Calculated properties

Crystal  Space group  Case  Theory  Remark  Result
GaCu2RuSc4  #166  V_Ga^0 center, cell size N_atoms = 32  TM  -  electronic density of states near the Fermi level (within about 0.4 eV) 0.671 states/eV per atom
TaWSe4  Pmma  neutral W-on-Se antisite (next to 2 Ta and 1 W), 24-atom cell  r2SCAN+rVV10  -  electronic density of states near the Fermi level (within about 0.4 eV) 0.292 states/eV per atom
TiCu2Al  Fm-3m  Pt substituting for Cu, 1 in 16  DFT (PBEsol)  -  electronic density of states near the Fermi level (within about 0.4 eV) 0.442 states/eV per atom
RhV  #123  Ag_V center, 1 in every 16 substituted  WC  -  electronic density of states near the Fermi level (within about 0.4 eV) 1.103 states/eV per atom
Ti3O4  #139  S_O center (4-fold site), 1 in every 20 substituted  GFN1-xTB (tight binding)  -  electronic density of states near the Fermi level (within about 0.4 eV) 2.012 states/eV per atom
Ca3Cu2Zn2Sb4  P-3m1  neutral Zn-on-Cu antisite, 44-atom cell  HSE03  -  electronic density of states near the Fermi level (within about 0.4 eV) 0.178 states/eV per atom
AgAu2  #141  Ag_i^0 center, cell size N_atoms = 24  SOGGA  -  electronic density of states near the Fermi level (within about 0.4 eV) 0.289 states/eV per atom
Nb5WC2N4  Imm2  -  HSE06 hybrid DFT  -  electronic density of states near the Fermi level (within about 0.4 eV) 0.276 states/eV per atom
In5Te2SeS2  #12  S_i^0 center, cell size N_atoms = 30  BEEF-vdW  -  electronic density of states near the Fermi level (within about 0.4 eV) 0.345 states/eV per atom
Zn2NbTi9  #123  Mg_Ti center (site 2 of 4), 1 in every 18 substituted  r2SCAN+SOC  -  electronic density of states near the Fermi level (within about 0.4 eV) 1.200 states/eV per atom
MnCo2Ge  Fm-3m  Cu substituting for Co, 1 in 16  r2SCAN meta-GGA  -  electronic density of states near the Fermi level (within about 0.4 eV) 0.311 states/eV per atom; near-E_F spin polarization 61.44 %; net spin magnetic moment per cell 42.03 μ_B; maximum spin magnetic moment on a single atom 3.363 μ_B
Hf5Si3  P63/mcm  Zr substituting for Hf (15-fold site), 10% Zr  BEEF-vdW  -  electronic density of states near the Fermi level (within about 0.4 eV) 0.513 states/eV per atom
Cu2PtY3CdMg2  #38  -  MS-B86bl  -  electronic density of states near the Fermi level (within about 0.4 eV) 0.821 states/eV per atom; ΔE_mix vs. P-62m Mg3Y3PtCu2 and P-62m Cd3Y3PtCu2 -9.232 meV/atom
Mo6W5Ta  #71  V_W^0 center (site 1 of 3), cell size N_atoms = 24  r2SCAN meta-GGA  -  electronic density of states near the Fermi level (within about 0.4 eV) 0.583 states/eV per atom
SnIrRuTi  #44  -  DFT-LDA  -  electronic density of states near the Fermi level (within about 0.4 eV) 0.395 states/eV per atom
Pt6Pd4Si5  C2  -  HSE06 hybrid DFT  -  electronic density of states near the Fermi level (within about 0.4 eV) 0.256 states/eV per atom
VB3  #12  C_B center (4-fold site), 1 in every 18 substituted  r2SCAN meta-GGA  -  electronic density of states near the Fermi level (within about 0.4 eV) 0.151 states/eV per atom
Ag12Zn3Sn  P4/mmm  neutral Zn-on-Ag antisite (site 5 of 5), 32-atom cell  r2SCAN meta-GGA  -  electronic density of states near the Fermi level (within about 0.4 eV) 0.270 states/eV per atom
BaPt2Sb2  C2/m  -  r2SCAN+SOC  -  electronic density of states near the Fermi level (within about 0.4 eV) 0.484 states/eV per atom
Sn2Mg  #155  Sn_Mg^0 center, cell size N_atoms = 24  DFT (PBEsol)  doubtful  electronic density of states near the Fermi level (within about 0.4 eV) 0.434 states/eV per atom
V7Ta3Ge6  #189  v_V^0 center (8-fold site), cell size N_atoms = 32  r2SCAN meta-GGA  -  electronic density of states near the Fermi level (within about 0.4 eV) 0.666 states/eV per atom
Pt7ScCa2P3  #119  Sc_Pt^0 center (site 2 of 4), cell size N_atoms = 26  OFR2  -  electronic density of states near the Fermi level (within about 0.4 eV) 0.348 states/eV per atom
Al2Ga3P3Sb2  #160  Si_Sb center (next to 4 Ga), 1 in every 8 substituted  DFT-LDA  -  electronic density of states near the Fermi level (within about 0.4 eV) 0.080 states/eV per atom
CaRuZn  C2/m  -  r2SCAN+SOC  -  electronic density of states near the Fermi level (within about 0.4 eV) 0.577 states/eV per atom